Formula; Symmetry; System; Method; Remark; Static dielectric constant
Ba4SbI4Cl; Immm, #71; -; PBEsol; doubtful; 11.1
Au2SrBa3O4Cl2; Cm, #8; -; PBEsol; -; 9.1
CaIn2O4; Cmcm; -; PBEsol; -; 21.8
Li5PO; P4/mmm; -; PBEsol; doubtful: two programs disagree under PBEsol; 26.8
GaAl3O6; Pc, #7; -; PBEsol; -; 13.4
Be2Cd2S3Se; R3m, #160; -1% uniaxial deformation along [1-100]; r2SCAN; -; 9.1
Al2Se3; Cc; -1% biaxial strain in the (001) plane; PBEsol; -; 10.0
InRb2KCl6; R-3, #148; -; PBEsol; -; 6.9
Sr3Ga2O6; I4/mmm; -; PBEsol; -; 17.4
OsRb2O2F4; C2/m, #12; -; r²SCAN+D3(BJ)-ATM; -; 7.0
ZnCdMgO3; P-3m1, #164; ε = -3% along [0001], all other strain components zero; r²SCAN+D4; -; 14.8
Ca2SF2; I4/mmm, #139; -; r²SCAN+D4; -; 15.2
BiLa3Sc4O12; P1, #1; (001)-plane biaxial strain: +2%; PBEsol; -; 36.8
Nb2InAlO8; P2, #3; -; PBEsol; -; 24.1
GaInN2; R-3m, #166; -; PBEsol; doubtful; 48.4
Zn4MgSe5; I-4m2, #119; -; r²SCAN+D4; -; 8.8